First-principles data

r²SCAN predicts that orthorhombic SiSeS (space group I2₁2₁2₁, orthorhombic) has a shear modulus (Hill average) of 19.74 GPa, a Young's modulus (Hill average) of 47.75 GPa, a highest zone-centre vibration of the computed cell of 531.1 cm⁻¹, an energy of mixing from SiS2 and SiSe2 in the I-42d structure of 7.215 meV/atom, a Poisson's ratio (Hill average) of 0.210 and a longitudinal speed of sound in a polycrystal of 4.123 km/s.
HSE predicts that tetragonal YNiHgGe₂ (space group I-4m2, tetragonal) (+0.75% equibiaxial strain in (001)) has a density of states within about 0.2 eV of the Fermi level of 0.190 states/eV per atom, an energy relative to the unstrained cell of 1.083 meV/atom and a mean in-plane stress, positive in tension of 1.142 GPa.
r²SCAN predicts that orthorhombic ordered Ga₀.₅Al₀.₅BN₂ (space group Amm2, orthorhombic) (-0.75% equibiaxial strain in (001)) has a lowest optical phonon at the zone centre (negative if imaginary) of 197.8 cm⁻¹.
HSEsol gives monoclinic La₄PdPtSi₆ (space group C2, monoclinic) a computed band gap of 0.00 eV.
HSE predicts that ScHfN (space group P-6m2) (remark: without LO-TO splitting) has a highest zone-center phonon of 555 cm⁻¹.
HISS predicts that CuBiS2 (space group Pnma) has a computed band gap of 1.60 eV. In experiments on it, the band gap is 1.65 eV.
LDA gives γ-InSe (space group R3m) (at 3 GPa) a volume of 25.9 Å³ per atom.
vdW-DF-cx predicts that BaSr2NiS2O2 (space group P1) has a largest spin moment on one atom of 1.212 μB.
r2SCAN+D4+SOC gives Sr2Ca2SbBiO (space group I4mm) (+1% uniaxial strain along [001]) a volume of 28.1 Å³ per atom.
rSCAN gives tetragonal SrZrPd₂ (space group P4/mmm, tetragonal) (-1% equibiaxial strain in (001)) a density of states within about 0.2 eV of the Fermi level of 0.628 states/eV per atom and a mean Fermi velocity of 4.277 10⁵ m/s.
HSE03 gives Zn4AsPN6 (space group Cm) a computed band gap of 3.28 eV.
r²SCAN predicts that tetragonal MgPtPd₂ (space group P4/mmm, tetragonal) has a resistivity times mean free path, ρλ (along c) of 6.277 10⁻¹⁶ Ω m².
HSE gives tetragonal ZrMo₂N (space group P4/nmm, tetragonal) a computed band gap of 0.00 eV.
SCAN+rVV10 gives trigonal Pt₉Al₂Sn (space group P-3m1, trigonal) a formation energy of -0.70 eV per atom.
r2SCAN+D3(BJ)-ATM gives tetragonal Cs₂KMoBrF₅ (space group I4mm, tetragonal) (+1.5% equibiaxial strain in (001)) a largest spin moment on one atom of 1.951 μB, an energy relative to the unstrained cell of 1.782 meV/atom and a mean in-plane stress, positive in tension of 0.794 GPa.
HSE03 predicts that Pd2AgZn (space group P4/mmm) (remark: without LO-TO splitting) has a highest zone-center phonon of 205 cm⁻¹.